First-principles data

- Ti(NH2)F4(ads) → Ti(NH2)F3(ads) + F(ads) on TiN(100) with mixed N/Ti termination: harmonic transition-state theory on rev-vdW-DF2 (remark: this method missed its lab check on barriers) log10 of the rate constant of the forward reaction in s⁻¹ at 200 °C -1.4, log10 of the rate constant of the forward reaction in s⁻¹ at 300 °C 1.1, log10 of the rate constant of the forward reaction in s⁻¹ at 400 °C 2.8, common logarithm of the rate constant of the back reaction in s⁻¹ per site, at 300 °C and unit coverages 0.6
- IrF6_ads + BH2_ads → IrF5_ads + BH2F_ads over Ir(111): harmonic transition-state theory on r²SCAN+rVV10//rev-vdW-DF2 (remark: the same calculation in rev-vdW-DF2 missed its lab check on barriers; a reactant or product has no intact minimum; further bonds break past the saddle) log10 k_fwd (s⁻¹ per site, unit coverages) at 200 °C 7.0, log10 k_fwd (s⁻¹ per site, unit coverages) at 300 °C 8.0, log10 k_fwd (s⁻¹ per site, unit coverages) at 400 °C 8.7